Calculated properties

When H on P's site in zinc-blende BP (F-43m) is calculated with HSE06, the closest hydrogen–boron distance, charge state -1 is 1.19 Å and the off-center displacement of H (charge state -1) is 0.85 Å.